| Crystal | Space group | System | Theory | Maximum atomic moment m_max within PBEsol+U+V [μB] |
|---|---|---|---|---|
| K2MnPdCl6 | P21/c | element: Pd | PBEsol+U+V (U and V by linear response) | 4.47 |
| CoF4 | P21/c | element: Co | PBEsol+U+V (U and V by linear response) | 2.26 |
| K2NiF4-type Sr2CrO4 | - | element: Cr | PBEsol+U+V (U and V by linear response) | 1.75 |
| Ni4CoO4(PO4) | I-4m2 | element: Co | PBEsol+U+V (U and V by linear response) | 2.76 |
| AlVMo2O6 | R32 | element: Mo | PBEsol+U+V (U and V by linear response) | 1.68 |
| perovskite NaOsO3 | - | element: Os | PBEsol+U+V (U and V by linear response) | 1.19 |
| MnSn2F6 | P21/c | element: Mn | PBEsol+U+V (U and V by linear response) | 4.24 |
| KCuVF7 | C2/c | element: Cu | PBEsol+U+V (U and V by linear response) | 0.81 |